First-principles data

scalar-relativistic MP2 run on an isolated pair of neutral P and Tc atoms, lowest electronic state found, classical scattering by the repulsive part of the potential, by centre-of-mass energy (remark: not checked against measurements) finished: σm at 100 eV = 3.68 Å², σm at 300 eV = 2.30 Å², σm at 1000 eV = 1.15 Å², σm at 3000 eV = 0.555 Å²
scalar-relativistic ωB97M-V run on isolated neutral Fe–Se atom pair, lowest electronic state found, classical scattering, repulsive part of the potential, vs. center-of-mass energy (remark: not checked against measurements) finished: σm at 100 eV = 3.70 Å², σm at 300 eV = 2.33 Å², σm at 1000 eV = 1.24 Å², σm at 3000 eV = 0.620 Å²
scalar-relativistic PBE0 run on isolated neutral Pd–Hg atom pair, lowest electronic state found, classical scattering, repulsive part of the potential, vs. center-of-mass energy (remark: not checked against measurements) finished: σm at 100 eV = 5.65 Å², σm at 300 eV = 3.67 Å², σm at 1000 eV = 2.11 Å², σm at 3000 eV = 1.19 Å²
scalar-relativistic LDA run on isolated neutral I–Cs atom pair, lowest electronic state found, classical scattering, repulsive part of the potential, vs. center-of-mass energy (remark: not checked against measurements) finished: σm at 100 eV = 6.69 Å², σm at 300 eV = 4.05 Å², σm at 1000 eV = 2.19 Å², σm at 3000 eV = 1.15 Å²
scalar-relativistic LDA run on isolated neutral Rb–Mo atom pair, lowest electronic state found, classical scattering, repulsive part of the potential, vs. center-of-mass energy (remark: not checked against measurements) finished: σm at 100 eV = 4.83 Å², σm at 300 eV = 3.05 Å², σm at 1000 eV = 1.64 Å², σm at 3000 eV = 0.852 Å²
scalar-relativistic MP2 run on isolated neutral B–Xe atom pair, lowest electronic state found, classical scattering, repulsive part of the potential, vs. center-of-mass energy (remark: not checked against measurements; less sure, as one determinant describes the pair poorly) finished: σm at 300 eV = 1.64 Å², σm at 1000 eV = 0.737 Å², σm at 3000 eV = 0.306 Å²
scalar-relativistic LDA run on isolated neutral Sc–Lu atom pair, lowest electronic state found, classical scattering, repulsive part of the potential, vs. center-of-mass energy (remark: not checked against measurements) finished: σm at 100 eV = 4.05 Å², σm at 300 eV = 2.55 Å², σm at 1000 eV = 1.42 Å², σm at 3000 eV = 0.752 Å²
scalar-relativistic CCSD(T) run on isolated neutral Mo–Sn atom pair, lowest electronic state found, classical scattering, repulsive part of the potential, vs. center-of-mass energy (remark: not checked against measurements; less sure, as one determinant describes the pair poorly) finished: σm at 100 eV = 5.36 Å², σm at 300 eV = 3.35 Å², σm at 1000 eV = 1.87 Å², σm at 3000 eV = 1.02 Å²